With r2SCAN with HSE06 band edges, we obtain for Sr on Zr's site in HfZrO4 in Cmmm (in the growth that favours it most, with chemical potentials relative to the elements of -5.72 eV for Sr and -9.04 eV for Zr) (remark: the host itself is unstable; the chemical potentials are unsure; not checked against measurements) a formation energy (charge 0, Fermi level at VBM) of 5.42 eV, a formation energy (charge -2, Fermi level at VBM) of 6.33 eV and a formation energy with the Fermi level at midgap of 1.04 eV. Calculations on a substitutional strontium impurity at the aluminum site in ordered In₀.₂₅Al₀.₇₅As in P4̄3m, no. 215 (ordered alloy, under the most favorable growth conditions for the defect, Δμ_Sr = -2.57 eV and Δμ_Al = -1.15 eV relative to the elemental phases) with r2SCAN with HSE06 band edges + a polaron self-interaction correction (remark: not converged with the cell's size; not checked against measurements) yield a formation energy (charge 0, Fermi level at VBM) of 2.61 eV. With r2SCAN with HSE06 band edges, we obtain for Ru on Zr's site in ZrSiO4 in I41/amd (in the growth that favours it most, with chemical potentials relative to the elements of -1.39 eV for Ru and -9.29 eV for Zr) (remark: not checked against measurements) a formation energy (charge +2, Fermi level at VBM) of 0.54 eV, a formation energy (charge +1, Fermi level at VBM) of 1.28 eV, a formation energy (charge 0, Fermi level at VBM) of 3.07 eV, a formation energy (charge -1, Fermi level at VBM) of 6.00 eV, a formation energy (charge -2, Fermi level at VBM) of 10.84 eV and a formation energy (charge -3, Fermi level at VBM) of 17.15 eV. With r2SCAN with HSE06 band edges, we obtain for P on O's site in cubic SrTiO3 in Pm-3m (in the growth that favours it most, with chemical potentials relative to the elements of -0.27 eV for P and -4.2 eV for O) (remark: an unsure finite-size correction; not checked against measurements) a formation energy (charge +7, Fermi level at VBM) of -14.11 eV and a formation energy with the Fermi level at midgap of -2.45 eV.